FrPH4 (Cmcm) by r2SCAN meta-GGA -> average volume of francium atoms by Bader partitioning 48.5 Å3, average volume of phosphorus atoms by Bader partitioning 35.2 Å3, average volume of hydrogen atoms by Bader partitioning 12.3 Å3
Hf-Pt-Al compound Hf2Pt9Al (P4/mmm) by r2SCAN meta-GGA -> principal EFG component V_zz at the Al site -0.02 ×10²¹ V/m²
orthorhombic ScGdO3 by r2SCAN meta-GGA -> maximum integrated spin magnetization within an atomic sphere 6.85 Bohr magnetons, ΔE (lowest non-altermagnetic order minus lowest altermagnetic order) -0.5 meV per magnetic atom
strontium palladium copper arsenide SrPdCuAs2 (P4/nmm) by r2SCAN meta-GGA -> ε″ (interband, 0.5 eV) 84, ε″ (interband, 0.75 eV) 51, ε″ (interband, 1 eV) 34, ε″ (interband, 1.25 eV) 15, ε″ (interband, 1.5 eV) 8.8, ε″ (interband, 2 eV) 7.3
Cs2PbCo3F12 (P-1) by r²SCAN+U -> ΔE_f -2.51 eV per atom
sodium iron rhenium oxide Na2FeReO6 (R-3) by r²SCAN+U -> principal EFG component V_zz at the Na site 0.89 ×10²¹ V/m², asymmetry parameter of the electric field gradient at Na 0.00, Na NQCC (absolute value) 2.23 MHz, highest ν_NQR(Na) 1.12 MHz, principal EFG component V_zz at the Fe site 0.45 ×10²¹ V/m², asymmetry parameter of the electric field gradient at Fe 0.02
Ti-Co-Zn compound TiCo2Zn (Fm-3m) by r2SCAN meta-GGA -> nearest-neighbour bond length d(Co–Zn) 2.51 Å, nearest-neighbour bond length d(Ti–Co) 2.51 Å
MgCo5P8O28 (P-1) by r²SCAN+U -> average volume of magnesium atoms by Bader partitioning 5.9 Å3, average volume of cobalt atoms by Bader partitioning 9.3 Å3, average volume of phosphorus atoms by Bader partitioning 2.8 Å3, average volume of oxygen atoms by Bader partitioning 16.3 Å3
Fe-Pd-Sn compound Fe2Pd8Sn (C2/m) by r2SCAN meta-GGA -> average volume of iron atoms by Bader partitioning 10.7 Å3, average volume of palladium atoms by Bader partitioning 16.0 Å3, average volume of tin atoms by Bader partitioning 15.6 Å3
francium actinium oxide FrAcO2 (P63/mmc) by r2SCAN meta-GGA -> O NQCC (absolute value) 0.609 MHz, highest ν_NQR(O) 0.183 MHz
Be2Cs2AsP (Cm) by r²SCAN+rVV10 -> VB1–VB2 splitting 0.33 eV
La-Y-Ga compound LaYGa6 (P4/mmm) by r2SCAN meta-GGA -> Re(ε) at 633 nm -18, imaginary permittivity ε″ at 633 nm 33
C11H10BrN3O (P-1) by r²SCAN+rVV10 -> C 2p electron count per atom (filled states) 2.8, centre of gravity of the occupied C 2p states with respect to the top of the valence band -4.72 eV, H 1s electron count per atom (filled states) 0.7, centre of gravity of the occupied H 1s states with respect to the top of the valence band -4.99 eV, O 2p electron count per atom (filled states) 4.6, centre of gravity of the occupied O 2p states with respect to the top of the valence band -2.94 eV
sodium barium cerium selenide NaBa2CeSe4 (P2/m) by r²SCAN+rVV10 -> nearest-neighbour bond length d(Ce–Se) 2.98 Å, nearest-neighbour bond length d(Na–Se) 3.06 Å, nearest-neighbour bond length d(Ba–Se) 3.22 Å
Ta-Mn-Ni-Pt compound TaMnNiPt (Pmmm) by r2SCAN meta-GGA -> average volume of tantalum atoms by Bader partitioning 13.2 Å3, average volume of manganese atoms by Bader partitioning 11.0 Å3, average volume of nickel atoms by Bader partitioning 12.0 Å3, average volume of platinum atoms by Bader partitioning 19.0 Å3
α-MnB2O4 by r²SCAN+U -> CBM effective mass 7.80 m0
CaBiO2(NO3) (Imm2) by r²SCAN+rVV10 -> energy above the convex hull 119 meV per atom, cohesive energy of the solid 4.36 eV per atom, D_calc 4.91 g/cc, E_form (SOC) -1.334 eV per atom
rubidium manganese plutonium selenide RbMnPuSe3 (P21/m) by r²SCAN+rVV10 shifted to the HSE06 gap -> zero-frequency electronic refractive index 2.21, optical dielectric constant 4.90, refractive index at 589 nm 2.36, long-wavelength Δn 0.249, birefringence Δn at 589 nm 0.354, direct optical absorption onset E_onset at 1 μm⁻¹ 2.49 eV
silver gallium aluminum selenide Ag2GaAlSe4 (I-4) by HSE06 hybrid DFT -> theoretical energy band gap 1.88 eV
FeSe2O5 (Pbcn) by r²SCAN+U shifted to the HSE06 gap -> zero-frequency electronic refractive index 2.00, optical dielectric constant 4.01, refractive index at 589 nm 2.07, long-wavelength Δn 0.106, birefringence Δn at 589 nm 0.117, Abbe value 19
calcium chromium oxide CaCrO4 (Cmcm) by r2SCAN meta-GGA -> electron DOS effective mass 1.6 m0, conduction band effective density of states N_c at 300 K 5e+19 per cm³, splitting between the lowest and second-lowest conduction bands 0.15 eV, hole eff. mass 3.5 m0, density of states effective mass of holes 4.3 m0, effective valence band density of states (300 K) 2.2e+20 per cm³
NaYI4O12 (Cc) by r²SCAN+rVV10 -> theoretical direct band gap 3.70 eV, theoretical band gap with SOC 3.62 eV
Y-Mg-In compound Y2MgIn (P4/mmm) by r2SCAN meta-GGA -> colour parameter L* 78, a* coordinate in CIELAB color space 0.00, CIELAB yellow-blue coordinate b* 1, C* (CIELAB color) 1
MgAg8Au2 (C2/m) by r2SCAN meta-GGA -> g(E_F) 0.26 per eV per atom
Sc-Co-Ga compound Sc4Co3Ga16 (P4/mmm) by r2SCAN meta-GGA -> Re(ε) at 633 nm 6.1, imaginary permittivity ε″ at 633 nm 29
thallium hafnium molybdenum oxide Tl8HfMo6O24 (C2/m) by r²SCAN shifted to the HSE06 gap -> refractive index n for 589 nm light polarised at 45° to the c axis 2.15, n_b(589 nm) 2.17, n (λ = 589 nm, E at 26° to a) 2.18
Y-Zn-In compound Y3Zn2In9 (Immm) by r2SCAN meta-GGA -> ε″ (interband, 3 eV) 17, ε″ (interband, 5 eV) 4.5
Ca-Zn-In compound Ca11Zn4In9 (Cmmm) by r2SCAN meta-GGA -> ΔE_f -0.48 eV per atom
Hf-Mn-Rh compound HfMnRh2 (P4/mmm) by r2SCAN meta-GGA -> ε″ (interband, 3 eV) 17, ε″ (interband, 5 eV) 13
lanthanum copper rhodium oxide La2CuRhO6 (R-3) by r2SCAN meta-GGA -> effective hole mass parallel to the ab plane 1.5 m0, hole effective mass along [001] 2.0 m0
calcium platinum germanide Ca2Pt3Ge2 (C2/m) by r2SCAN meta-GGA -> N(E_F) with SOC 0.39 per eV per atom
barium palladium germanide Ba5Pd6Ge6 (Im-3m) by r2SCAN meta-GGA -> Ba-5d N(E_F) per eV per Ba atom 0.50, Pd-4d N(E_F) per eV per Pd atom 0.18, Ge-4s N(E_F) per eV per Ge atom 0.008, Ge-4p N(E_F) per eV per Ge atom 0.49